Simulation summary

Task: estimate the r2SCAN meta-GGA result for LaY7O12 (C2/c) (at 300 K).
Answer: median mean free path of heat-carrying phonons 110 nm, median group speed of heat-conducting phonon modes 3.2 km s⁻¹ and median phonon scattering time for heat-carrying modes 29 ps

Q: What does r2SCAN meta-GGA give for O 1s core-level photoemission in lithium tantalum oxide Li7TaO6 (#146) (reference: IrO2, in space group 136)?
A: The VBM-referenced binding energy (BE) is 527.93 eV, the XPS binding energy shift is -2.07 eV, the initial-state CLS is -4.13 eV and the final-state contribution to the core-level shift is 2.06 eV.

Q: What does r2SCAN+U give for CoMn2SiO4 (#8) (T/K = 600)?
A: The median mean free path of heat-carrying phonons is 7.2 nm, the median group speed of heat-conducting phonon modes is 2.8 km s⁻¹ and the median phonon scattering time for heat-carrying modes is 2.3 ps.

Q: What does r2SCAN meta-GGA give for NaNd(SO4)2 (P-1)?
A: The conduction-band Fröhlich electron–phonon coupling constant is 6.03, the Fröhlich electron-phonon coupling parameter for holes is 10.5 and the average LO phonon energy is 52 meV.

Task: estimate the r2SCAN with spin–orbit coupling result for Y3CuGeSe7 (#173).
Answer: intrinsic σ/τ along the a axis at 900 K 0.00086 ×10¹⁸ per Ω m s and undoped electrical conductivity over relaxation time along the c axis at 900 K 0.0015 ×10¹⁸ per Ω m s

Task: estimate the r2SCAN+rVV10 result for the palladium gold fluoride PdAuF6 (#14).
Answer: average volume per atom 14 Å3/atom

Task: estimate the r2SCAN meta-GGA result for the bismuth aluminum oxide Bi2Al4O9 (#55).
Answer: α_V/3 at 300 K 4.5 ×10⁻⁶ K⁻¹, average linear CTE (300–1000 K) 6.1 ×10⁻⁶ K⁻¹, fully quasi-harmonic thermal expansion coefficient at 300 K 4.6 ×10⁻⁶ K⁻¹, average Gruneisen parameter at 300 K 0.66, rate of pressure rise with temperature at constant volume at 300 K 1.6 MPa/K and volumetric expansion from zero-point vibrations relative to the static lattice 0.75 % of volume

Q: What does r2SCAN+U give for the rubidium chromium fluoride Rb3CrF7 (#127)?
A: The % change in a per 1% change in cell volume is 0.41 and the percentage change in lattice constant c for a volume change of 1% is 0.19.

Task: estimate the r2SCAN meta-GGA result for LiVO2(TeO3) (P212121) (at 300 K).
Answer: κ_L ∥ a (within one 100 nm grain) 1.4 W/mK, intragrain lattice thermal conductivity along b for a grain size of 100 nm 1.2 W/mK and intragrain lattice thermal conductivity along c for a grain size of 100 nm 1.2 W/mK

Task: estimate the r2SCAN meta-GGA result for the copper indium gallium selenide Cu2InGaSe4 (#121).
Answer: r.m.s. amplitude of thermal vibration of Se along the c-axis at T = 298 K 0.098 angstrom and √⟨u_⊥c²⟩ of Se at 298 K 0.100 angstrom

Task: estimate the r2SCAN meta-GGA result for scheelite-type GdVO4 (T/K = 300).
Answer: frequency at which the normalised accumulated lattice thermal conductivity reaches 50% 65 cm⁻¹ and frequency at which the normalised accumulated lattice thermal conductivity reaches 90% 238 cm⁻¹

Q: What does HSE06 with spin–orbit coupling give for p-type carriers in intermetallic ZrTi2Ni9 (#166)?
A: The peak relaxation-time-normalized power factor at 300 K is 0.29 ×10¹⁰ W/(m K² s), the peak relaxation-time-normalized power factor at 600 K is 4.5 ×10¹⁰ W/(m K² s) and the peak relaxation-time-normalized power factor at 900 K is 12 ×10¹⁰ W/(m K² s).